DFT results

H₅O₂Cl (No. 10) by optB86b-vdW => ΔEf -1.0 eV/atom
Mg₂AgAlGe₂ (No. 115) by PBE => ΔEf -0.1 eV/atom
tetragonal Rb₂KScF₆ by r2SCAN => ΔEf -3.6 eV/atom
TiPtGa (No. 194) by r2SCAN+rVV10 => ΔEf -0.9 eV/atom
Ac₂ThN₂H₄ (No. 119) by r2SCANh => ΔEf -1.1 eV/atom
NaLiGeS₃ (No. 144) by r2SCAN+rVV10 => ΔEf -1.0 eV/atom
NiBeP (Pnma) by r2SCAN => ΔEf -0.4 eV/atom
Zr2CoOs (Fm-3m) by r2SCAN => ΔEf -0.5 eV/atom